Calculated properties

Formula  Space group  Method  Result
V-W-Ru compound V<sub>3</sub>W<sub>2</sub>Ru  P4/mmm  r2SCAN  occupation n_3d per V atom 3.9; centroid of the occupied V 3d PDOS (E<sub>F</sub> = 0) -2.17 eV; occupation n_5d per W atom 5.0; centroid of the occupied W 5d PDOS (E<sub>F</sub> = 0) -2.53 eV; occupation n_4d per Ru atom 7.3; centroid of the occupied Ru 4d PDOS (E<sub>F</sub> = 0) -3.36 eV
Ni-Rh-Ir compound NiRh<sub>4</sub>Ir<sub>4</sub>  I4/mmm  r2SCAN  occupation n_3d per Ni atom 8.7; centroid of the occupied Ni 3d PDOS (E<sub>F</sub> = 0) -2.14 eV; occupation n_4d per Rh atom 8.2; centroid of the occupied Rh 4d PDOS (E<sub>F</sub> = 0) -3.27 eV; occupation n_5d per Ir atom 7.8; centroid of the occupied Ir 5d PDOS (E<sub>F</sub> = 0) -3.89 eV